Within r2SCAN with half a core hole, an O atom (neighbours Zn at 1.92 Å (which has 4 O), Zn at 1.95 Å (4 O), In at 2.09 Å (6 O); 3.96 Å from the defect) at an O vacancy (charge 0; the missing O was bonded to 2 In and 2 Zn; nearest metals In at 1.5 Å, Zn at 1.9 Å, In at 2.6 Å, Zn at 3.0 Å and Zn at 3.0 Å) in amorphous In-Zn-O with In:Zn = 1:2 (convolved with a 1 eV broadening function, energies calibrated on the observed peak of ZnO) (remark: such values missed their lab check; a learned potential made the glass) is found to have an O K-edge absorption threshold (taken at a cross-section of 0.25 Mb) of 530.99 eV, a centre of gravity of the oxygen K-edge X-ray absorption spectrum over 528–548 eV of 538.69 eV, an O K-edge XANES peak energy (peak 1 of 5) of 532.8 eV, an energy of the 2nd of 5 peaks in the O K-edge XANES of 534.5 eV, a photon energy at the 3rd of 5 O K-edge absorption maxima of 537.2 eV and an E_peak (O K-edge XAS, peak 4 of 5) of 539.7 eV.

An S atom (bonded to 3 Mo at 2.39 Å; 3.1 Å from the defect's centre; 1.5 Å into the monolayer MoS2 from the interface) at an O dangling bond (backed by two Al) (charge -1; 1.1 Å into the amorphous Al2O3 from the interface) in a stack of a-Al₂O₃ on monolayer MoS₂ was studied in HSE06 ΔSCF on HSE06+D3(BJ) geometries (remark: atoms' shifts narrowly missed their lab check; one small model of the interface; includes a wider rearrangement of the stack), where its EB(S 2p, with defect) − EB(S 2p, same atom without defect) equals -0.30 eV.

the reaction SiH(CH₃)₂-OSiH₃ + OH⁻ (aqueous Si–O cleavage, cluster model for silylated oxides or low-k films) (3 additional explicit water molecules, 1 M etchant, associative mechanism) was studied in ωB97M-V/SMD//B3LYP-D4 (remark: this method missed its lab check), where its electronic energy of the reactant complex relative to the isolated reactants equals -26.0 kJ mol⁻¹, its electronic energy of the first transition state (Si-O bond formation) relative to the separated reactants equals -6.6 kJ mol⁻¹, its E_elec rel. to isolated reactants (INT, adduct) equals -32.1 kJ mol⁻¹, its electronic energy ΔE of the second TS (rupture of the Si–O bond) measured from the separated reactants equals -19.6 kJ mol⁻¹ and its Eel(product complex) − Eel(separated reactants) equals -66.2 kJ mol⁻¹.

Within r2SCAN, Hf on La's site next to Y on La's site in hexagonal La2O3 [P-3m1] (in its lowest form at each charge) (remark: the supercell may bias an open shell's anisotropy; not checked against measurements) is found to have a lowest principal value of the force dipole tensor at defect charge q = 0 (positive when it dilates the crystal) of -12.4 eV, an intermediate eigenvalue of the elastic dipole tensor in charge state 0 (positive for lattice expansion) of -8.2 eV and a largest principal value of the elastic dipole tensor in charge state 0 (positive for lattice expansion) of -0.8 eV.

Within HSE06, Al on Ga's site next to a vacancy of O in beta-Ga2O3 [C2/m] (on the O site with 3 Ga neighbours at a mean 1.91 Å and the Ga site with 6 O neighbours at a mean 2.00 Å, net spin 1 μB at charge +1 and 0 μB at charge 0, in a metastable form at charge 0) (remark: one charge is never the lowest (negative U); the pair isn't bound at some charges) is found to have a (+/0) level relative to the valence band maximum of 2.79 eV and a (+/0) level's depth below the conduction band minimum of 1.41 eV.

Within HSE06 ΔSCF, a Si atom (bonded to 1 P at 2.29 Å and 3 Si at 2.33 to 2.36 Å; bonded to the added P; 2.5 Å into the Si from the interface) at a Si dangling bond (backed by two Si and one O) with P in place of the Si (charge 0; 1.1 Å into the Si from the interface) in a stack of SiO₂ on (001) silicon (remark: atoms' shifts narrowly missed their lab check; one small model of the interface; the frozen core made Si's shifts 12% too large in test molecules) is found to have a Si 2p BE shift (zero at the mean line inside defect-free Si) of -0.02 eV.

A defect pair of Li in an interstitial position and a C-for-As substitution (Liᵢ–C_As) in cubic GaAs (charge 0, C3v symmetry, local vibrational mode: the highest of 4, mainly a stretch of Ga-C) was studied in r2SCAN, where its wave number within the harmonic approximation equals 543 cm-1, its harmonic wavenumber for a supercell of 64 lattice sites with single-k-point sampling equals 554 cm-1, its harmonic frequency with ⁶Li replacing ⁷Li at the defect's Li site equals 544 cm-1 and its vibrational frequency in the harmonic approximation with the defect's C labelled as ¹³C rather than ¹²C equals 523 cm-1.

Within r2SCAN, a Zn atom (bonded to 4 O; 3.13 Å from the defect) at an O vacancy holding two H (charge 0; as two H on metals; the missing O was bonded to 1 In and 2 Ga; nearest metals Ga at 2.0 Å, In at 2.1 Å, Ga at 2.5 Å, In at 3.0 Å and Ga at 3.4 Å) in amorphous In-Ga-Zn oxide (In:Ga:Zn = 2:3:1) (remark: such values missed their lab check; a learned potential made the glass) is found to have a ⁶⁷Zn quadrupole coupling C_Q (eQV_zz/h) of 26.7 MHz and an electric-field-gradient (EFG) asymmetry η of 0.55.

A defect pair of N in an interstitial position and a Ti-for-Hf substitution (Nᵢ–Ti_Hf) in monoclinic HfO₂ [P2₁/c, monoclinic] (net spin moment: 1 μB for charge 0, 0 μB for charge -1) was studied in DD-r2SCAN (remark: one charge is never the lowest (negative U); such values missed their lab check), where its relaxation energy in charge state 0, from the equilibrium geometry of charge state -1 equals 1.53 eV, its SHR in charge state 0, from the geometry of charge state -1 equals 45, its effective phonon frequency ħΩ for charge state 0 in the 0/-1 configuration coordinate diagram equals 30 meV, its relaxation energy in charge state -1, from the equilibrium geometry of charge state 0 equals 1.60 eV, its SHR in charge state -1, from the geometry of charge state 0 equals 41 and its effective phonon frequency ħΩ for charge state -1 in the 0/-1 configuration coordinate diagram equals 35 meV.

Within PBEsol ΔSCF on r2SCAN+rVV10 geometries, an O atom (bonded to C, and to Mo of the surface) of intact adsorbed Cr(CO)6 on Mo(110) (clean surface) (adsorbate coverage of 0.89 per nm²) (remark: not checked against measurements) is found to have a BE(O 1s) + Φ(adsorbate-free surface) − BE(O 1s, O bonded to C in Cr(CO)₆ gas) of -4.44 eV.

Within HISS, defect complex of Al_Ga and F near the interface of amorphous Al₂O₃ on amorphous InGaZnO₄ (in the amorphous InGaZnO₄, 0.4 Å away from interface 1) (remark: one site in one model; includes a wider rearrangement of the stack; involves a charge at which the stack's own anions bond to each other; the same calculation in HSE06 missed its lab check) is found to have a defect level (+2/-1) above EV of a-InGaZnO₄ of 2.21 eV.

Within r2SCAN, a defect pair of an O-for-P substitution and a Be-for-In substitution (O_P–Be_In) in zinc blende InP (charge 0, C3v symmetry, local vibrational mode: the 2nd highest of 8, 2-fold degenerate) is found to have a proportion of the vibrational mode's kinetic energy localised on the oxygen of the defect of 0.92.

the reaction AlH(Me-amd)* → Al(Me-amd)* + H* on Al/Ru-terminated RuAl(110) (Me-amd: N,N'-dimethylacetamidinate) was studied in rev-vdW-DF2 (remark: this method missed its lab check; the top lies below the separated reactants or products), where its activation barrier relative to the adsorbed reactant equals 0.09 eV.

Within r2SCAN with HSE06 band edges, a Re-for-Ta substitution (Re_Ta) in ferroelectric LiTaO₃ (remark: a further charge may be stable) is found to have a maximum stable charge state of 2 e.

Within HSE06, a defect pair of a F-for-O substitution and a C-for-O substitution (F_O–C_O) in HfZrO₄ [Pc, monoclinic] (polar orthorhombic phase, Hf and Zr in alternate (001) planes, charge 0, spin 1/2, on the O site with 1 Hf and 2 Zr at a mean 2.11 Å and the O site with 2 Hf and 2 Zr at a mean 2.19 Å, about C1 symmetry, nucleus: Zr with 6 O at 2.04 to 2.32 Å and 1 C at 2.22 Å, 2.22 Å from the atom with the most spin) (remark: this charge is never the stable one) is found to have an atomic f spin population ρf (PAW sphere) of 0.001 electrons.

The reaction OH* + EtOH → OEt* + H2O (surface group's replacement) on α-cristobalite SiO2(101) with 4.9 single silanols per nm² (1.63 nm² cell) was studied in r2SCAN+rVV10, where its new Si-O bond length in the product equals 1.62 angstrom.

Within r2SCAN on HSE06 geometries, a defect pair of a Sc-for-Ga substitution and a Li-for-Ga substitution (Sc_Ga–Li_Ga) in wurtzite GaN (charge -1, spin 1/2, about C1 symmetry, nucleus: N with 4 Ga at 1.95 to 1.96 Å, 2.99 Å from the atom with the most spin) is found to have a CQ(¹⁴N) of 0.17 MHz and a Voronoi atomic spin population ρ of 0.050 electrons.

Within harmonic transition-state theory on r2SCAN+rVV10//rev-vdW-DF2, the reaction cyclo[C(CH2CH3)CH2CH2CHCH]* → EtCpH* + H* on Al-terminated Ni2Al3(10-11) (EtCpH: 1-ethylcyclopentadiene) (remark: the same calculation in rev-vdW-DF2 missed its lab check on barriers) is found to have a log10 of the forward rate coefficient in s⁻¹ at 200 °C of 2.1, a log10 of the forward rate coefficient in s⁻¹ at 300 °C of 4.1, a log10 of the forward rate coefficient in s⁻¹ at 400 °C of 5.5 and a log₁₀(k_−1/s⁻¹), reverse step, per site with θ = 1 for each reacting adsorbate, T = 300 °C of 2.5.

Within HSE06 (partly with r2SCAN force constants) + T-matrix, a C-for-Al substitution (C_Al) in sapphire (Al₂O₃) (relaxed off-site C configuration, +1 charge state) (remark: not checked against measurements; the defect's scattering is probably a little low; a charged defect's resonance can depend on the cell's size) is found to have a lowest resonant phonon-scattering frequency, sharp or broad, from the scattering phase shifts of 7.6 THz.

The reaction Si-H + NH3 → Si-NH2 + H2 of one molecule with one Si-H bond in Si-rich hydrogenated amorphous silicon nitride (a-SiN:H, 13 at.% H, Si₅₂N₅₆H₁₆ supercell) (representative 1.49 Å bond, attacked Si with 1 H, 2 N and 1 Si neighbours, leaving H with 1 Si neighbours) was studied in PBE0-D3(BJ) on r2SCAN+rVV10 geometries (remark: the glass is a bond-switching model; a higher saddle may lie on the way), where its calculated Eg(Γ) at the transition state equals 3.90 eV.

γ-InSe (R3m) with 3.12 % of the In atoms substituted by Cd, i.e. 5.3×10²⁰ Cd per cm³ (bulk layered crystal, periodic neutral dopants, site beside 3 Se and 1 In (lower half of its layer, along z), undoped r2SCAN+rVV10 lattice, site symmetry 3m, no SOC) was studied in TASK on r2SCAN+rVV10 geometries (remark: not checked against measurements; another form is close in energy, and other methods may prefer it), where its ΔE_VBM (doped minus undoped, host cores aligned) equals 0.080 eV, its valence-band-edge spectral weight after doping equals 95 %, its Cd-projected weight of the valence-band edge equals 2.2 %, its energy shift of the bottom of the conduction band on doping, with the cores of the host atoms lined up equals 0.056 eV, its remaining spectral weight at the bottom of the conduction band equals 98 % and its atom-projected weight of Cd at the conduction band edge EC equals 0.6 %.

Si-site Al at a perfect (undissociated) screw dislocation in SiC [F4̄3m, cubic] (Burgers vector 1/2⟨110⟩, line along ⟨110⟩, core structure: glide set, reconstructed with a double period, one defect per 12.3 Å of line) was studied in r2SCAN (remark: this method missed its lab check in Si), where its defect–dislocation interaction energy at defect charge q = -1, with attraction counted as positive equals 0.55 eV.

Within TASK on r2SCAN geometries, hexagonal GaN (P63mc) in which Cl substitutes for 1.39% of the N (dopant concentration 6.1×10²⁰ cm⁻³) (periodic neutral impurities, r2SCAN lattice of the undoped host, spin-orbit coupling neglected) (remark: not checked against measurements) is found to have a doping-induced shift of the lowest sublevel of the split valence band edge of -0.399 eV, a weight of the lowest split VBM level in the spectral function of 11 %, a valence band edge shift due to doping (second split component from the bottom) of -0.007 eV and a weight of the second-lowest split VBM level in the spectral function of 86 %.

Within r2SCAN+rVV10, Pt/Ir(111) (single adatom, 1.5% biaxial tensile strain) (remark: this method missed its lab check on metal adatoms; the program warned about an electronic state) is found to have an E_ads (vs. isolated atom, negative = bound) of -5.205 eV.

the cleavage of adsorbed Si₃H₈ to adsorbed SiH₃SiHSiH₃ plus adsorbed H on Ru/Si-terminated CsCl-type RuSi(110) precovered to 2.1 tmm per nm² (0.97 nm² cell, tmm: trimethylenemethane) was studied in harmonic transition-state theory on RPBE//rev-vdW-DF2 (remark: the surface itself rearranges; a bond is so stretched that an adsorbate may be little more than its pieces; the layer rearranges into a higher form than its reference, and a lower one may exist; the barrier may be far too high, as the path may not begin at the reactant's lowest pose), where its log₁₀(k_−1/s⁻¹), reverse step, per site with θ = 1 for each reacting adsorbate, T = 300 °C equals 8.9.

Within TASK, interstitial-type H defect near the boundary of non-crystalline Al₂O₃ on non-crystalline Si₃N₄ (on the a-Si₃N₄ side, 3.8 Å from interface 2, bonds: 1 N at charge +1, 1 Si at charge -1) (remark: one site in one model; its rebonding leaves an atom further out short of a bond; the H stays a proton, with its electrons on the stack's own atoms; not converged with the cell's size; its depth differs with its charge; the same calculation in HSE06 missed its lab check) is found to have a U_eff (q = 0) of -2.91 eV.

Within ωB97M-V/C-PCM//B3LYP-D4, the aqueous cleavage of the Si-O bond of Si(OH)3-OSi(OSiH3)3 (a cluster model of SiO2) by water (3 further explicit waters, in pure water, associative path) (remark: this method missed its lab check) is found to have a Gibbs free energy barrier at 25 °C (largest rise from the reactants or any preceding minimum) of 85.4 kJ mol⁻¹ and a log10 of the pseudo-first-order Eyring rate constant per bond in s⁻¹ at 25 °C in pure water of -2.2.

the exchange reaction WH₂Cl₃(g) + BH₃(g) → WH₃Cl₂(g) + BH₂Cl(g) was studied in ωB97X-D3(BJ) (remark: a structure keeps a stray imaginary mode), where its internuclear separation of the reacting W–Cl bond in the first reactant equals 2.26 angstrom, its Mayer bond order of the reacting W-Cl bond in the first reactant equals 1.14 and its first reactant's Hirshfeld charge on tungsten equals 0.44 e.

An O atom (bonded to 3 In and 1 Ga; 3.71 Å from the defect) at interstitial H (charge -1; as a hydroxyl; nearest metals In at 2.6 Å, In at 2.6 Å, In at 3.0 Å, In at 3.0 Å and Ga at 3.2 Å) in amorphous In-Ga-O with In:Ga = 3:1 was studied in HSE06 on r2SCAN geometries (remark: such values missed their lab check; a learned potential made the glass; it may ionize in a larger cell; metals trap two of the electrons, and in HSE06 such forms are almost never as stable as charge +1; includes a lasting rearrangement of the glass), where its NQCC C_Q for ¹⁷O equals 1.50 MHz.

the reaction Rh(CH2CHCHCH2)(Cp)* → Rh(cyclo[CCHCHCHCH])(CH2CHCHCH2)* + H* on Rh(100) was studied in r2SCAN+rVV10//rev-vdW-DF2 (remark: the same calculation in rev-vdW-DF2 missed its lab check; an adsorbate's ring lies on the surface, and has nearly left its metal; it probably has a faster way to split), where its activation barrier relative to the adsorbed reactant equals 0.42 eV.

Within r2SCAN with a full core hole, an O atom (neighbours Ga at 1.82 Å (which has 4 O), In at 2.06 Å (6 O), In at 2.06 Å (6 O)) in amorphous In-Ga-O with In:Ga = 2:1 (quenched structure 7, no defects, broadening of 1 eV, energy axis shifted so the ZnO peak matches experiment) (remark: not checked against measurements; a learned potential made the glass) is found to have a σ_peak (O K-edge absorption, 1st of 4 peaks) of 0.70 Mb, a maximum cross-section σ_max of O K-edge absorption peak 2 of 4 of 0.66 Mb, an O K-edge NEXAFS cross section at the 3rd of 4 maxima of 0.77 Mb and a cross section at the 4th of 4 maxima in the O K-edge XANES of 0.44 Mb.

[Ir(C₂H₃N₃)(H₂O)₅]³⁺ in aqueous solution (octahedral, singlet, ligand bound by 1 ring N, protonated at ring N; ligand, in any protonation state: 1,2,4-triazole) was studied in B3LYP-D4/C-PCM with no outer waters, where its largest harmonic vibrational wave number ν̃ equals 3765 cm-1.